Simulation summary

With DFT (r2SCAN), we obtain for GaTaP (#189) (+1.5% strain applied along the [0001] axis) a computed band gap of 0.00 eV.

Calculations on NaLiI6O16 (P-4) (-0.8% biaxial strain in the (100) plane) with r2SCAN+D3(BJ)-ATM (remark: doubtful: the cells may differ in a second way, such as a distortion that only some of them made, so their differences needn't come from the stated change) yield a computed band gap of 3.47 eV.

Calculations on ordered Sr0.75Ca0.25Se (#65) ((001) plane strained biaxially by -0.8%) with DFT-PBEsol yield a computed band gap of 2.05 eV.

Calculations on AlScIn2N4 (#8) (+2% strain along the [100] axis, no transverse cell relaxation) with AM05 yield a computed band gap of 1.25 eV.